InGaZnO₄ quenched into the amorphous state at 270 K ps⁻¹, Ga atom (bonded to 4 O; 3.86 Å from the defect) at interstitial H (charge -1; as H on metal; nearest metals In at 1.8 Å, In at 1.9 Å, In at 2.6 Å, Zn at 3.2 Å and In at 3.6 Å) / HSE06 on r2SCAN geometries (remark: such values missed their lab check; a learned potential made the glass; usually not the lowest form at this charge; the sign means little, as η is near 1) / quadrupole coupling C_Q of ⁷¹Ga: -14.8 MHz